AM05 run on B4AsP3 (P-43m) finished: formation energy from the elements = -0.3 eV/atom
PET-MAD-S 1.6 (machine-learned potential) run on intermetallic PdCu3 (I4/mmm) finished: formation energy from the elements = -0.1 eV/atom